Simulation summary

Crystal; Symmetry; System; Theory; c-axis resistivity scaling figure of merit (ρ_0λ) [10⁻¹⁶ Ω m²]
NiIr5; P-6m2; -; r2SCAN+rVV10; 6.534
tetragonal Mg2Hf3Cu; P4/mmm, #123; -; r2SCAN; 55.19
tetragonal Sr3ZnIn2; P4/mmm, #123; on the lattice of Sr3MgIn2; r2SCAN; 15.17
Ni3CuSi2; P6/mmm; -; r2SCAN; 6.776
tetragonal BaGa3Si; I4mm, #107; -; r2SCAN; 99.01
trigonal CaSc2Te3; P-3m1, #164; on the lattice of CaY2Te3; r2SCAN; 247.7
tetragonal AgLaZnIn2; I4mm, #107; on the lattice of MgLaZnIn2; r2SCAN; 17.78
Y2Ag; I4/mcm; -; r2SCAN; 10.44
tetragonal Hf3Zn2Ga; P4/mmm, #123; -; PBEsol; 24.46
tetragonal Ti3Mo2Cu; P4/mmm, #123; -; PBEsol; 12.06
Hf2Se; P63/mmc; -; PBEsol; 57.07
tetragonal BaIr2BP; I4mm, #107; -; r2SCAN; 28.29